Calculated properties

gaseous MeCp, name: methylcyclopentadienyl radical | r²SCAN-D4//ωB97X-D3(BJ) (remark: a ground state's spin is unsure) | adiabatic ionization energy 7.84 eV
sphalerite-type GaN with 12.5% Mg occupancy of the cation sites and a compensating vacancy fraction of 4.17% on the N sites, cell and ions relaxed to zero stress, single Ga42Mg6N46 SQS cell | LDA (remark: not checked against measurements) | lattice constant a 4.500 Å
bilayer of α-In2Se3-type In2S3 (fourfold side up) on α-In2Se3-type In2S3 (fourfold side down) sliding from AbBcA BaCcB to AbBcA CbAaC stacking, stacking notation starts at the bottom, capitals mark anions | r²SCAN+rVV10 (remark: not checked against measurements; a layer's own planes slip at some shifts, so it may keep its form only by symmetry) | energy of a shear domain wall (Frenkel-Kontorova model) 0.766 eV/nm | energy of a tensile domain wall (Frenkel-Kontorova model) 1.371 eV/nm | width of a tensile domain wall (Frenkel-Kontorova model) 6.40 nm
gas-phase dissociative ionization e⁻ + Si(NH2)(OMe)3 → Si(OMe)3⁺ + NH2 + 2 e⁻ | r²SCAN-D4//ωB97X-D3(BJ) (remark: not checked against measurements) | thermochemical threshold energy at 0 K 10.83 eV
amorphous Si3N4 with 4.3 F and 4.3 NH per nm², etch step (*N)SiF3 + HF(g) + NH3(g) → *NH + NH3(g) + SiF4(g) (HF breaking the last Si-N back bond, with NH3 as the proton's relay; once the site has reacted with 2 HF), at the Si that starts bonded to F at 1.57, F at 1.58, F at 1.58 and N at 1.67 Å, whose 1.67 Å bond breaks, 1.16 nm² cell | r²SCAN+rVV10 (remark: this method missed its lab check on barriers; its edge-sharing tetrahedra may be unusually reactive; one patch of a glass that a learned potential made; one site of one small amorphous model; the surface is metastable, as it has a lower form) | activation barrier (from the adsorbed state) 0.57 eV | transition-state energy (relative to the separated reactants) -0.81 eV | reverse barrier (from the adsorbed products) 0.33 eV | overall barrier (largest rise from any state to a later one, desorption included) 0.93 eV
wurtzite-phase Al0.67Sc0.33N (0001) layer between two grounded N-terminated WN (0001) contacts, single-domain ordered alloy film of 8 cation planes, less abundant cation in zigzag chains, atomically sharp contacts to NiAs-type WN strained to the film | LDA on r²SCAN+rVV10 geometries (remark: not checked against measurements; an electrode reconstructed; a band edge is near the Fermi level in r2SCAN+rVV10, so carriers may spill into the film) | out-of-plane electric field in the film (negative if it opposes the polarization) 2.0 MV/cm
Al3Y (P63/mmc), interstitial Y | r²SCAN (remark: not checked against measurements) | effective formation energy (stoichiometric crystal at 300 °C) 5.36 eV
amorphous HfO2 with 6.7×10¹⁴ OH/cm², reaction C3H7Cl2OSi* + H2O → C3H8Cl2OSi + OH* at a full inhibitor layer of trichloro(propyl)silane (bound by Si(nPr)Cl3 + H* → SiC3H7Cl2* + HCl; 2.5 per nm²), 1.19 nm² of surface per supercell | r²SCAN+rVV10 (remark: one patch of a glass that a learned potential made) | length of the new O-Hf bond in the product 2.00 Å
hydroxyl-covered monoclinic ZrO2(001) with a bridging OH density of 7.5 × 10¹⁴ cm⁻² | r²SCAN ΔSCF on r²SCAN+rVV10 geometries (remark: its lab check passed, but had no case like this; its calibration, in a metal, may not carry over) | core-level Zr 3d5/2 binding energy (interior line, about 5 Å deep, from the vacuum level, calibrated to one measured line) 186.62 eV
Ni(iPr-amd)2 adsorbed on Al/Ni-terminated NiAl(110) precovered with 0.6 iPr-amd per nm², 1.64 nm² cell, iPr-amd: N,N'-diisopropylacetamidinate | rev-vdW-DF2 | Ni-C bond length within the adsorbate 2.35 Å | longest C-C bond length within the adsorbate 1.53 Å | longest Ni-N bond length within the adsorbate 1.94 Å | longest C-N bond length within the adsorbate 1.47 Å
the aqueous cleavage of the Sn-O bond of Sn(OH)3-OIn(OH)2(H2O) (a cluster model of an oxide of In, Ga, Zn or Sn, such as IGZO or ITO) by OH⁻, 3 further explicit waters, etchant at 1 mol/L, hydrolysis | ωB97M-V/SMD//B3LYP-D4 (remark: this method missed its lab check; the metal has fewer neighbors than in many solids, so may react far more easily than its film; the metal may hold too few waters; ωB97M-V's barriers on metals are below measured ones; forms with a further bridge, which can be much lower, were left out) | gas-phase electronic part of the Gibbs energy barrier at 25 °C 88.4 kJ/mol | continuum solvation part of the Gibbs energy barrier at 25 °C -43.0 kJ/mol | zero-point part of the Gibbs energy barrier at 25 °C -3.4 kJ/mol | thermal enthalpy part of the Gibbs energy barrier at 25 °C 0.7 kJ/mol | entropic (-TΔS) part of the Gibbs energy barrier at 25 °C -2.7 kJ/mol
A-La2O3, Pd-on-La substitution | HSE (remark: less sure for a partly filled d or f shell; r2SCAN misplaces the host's 4f levels; the host's gap may be too narrow) | transition level above valence band (+3/+2) 0.80 eV | transition level below conduction band (+3/+2) 4.47 eV | transition level above valence band (+2/+1) 1.24 eV | transition level below conduction band (+2/+1) 4.04 eV | transition level above valence band (+1/-1) 1.28 eV | transition level below conduction band (+1/-1) 4.00 eV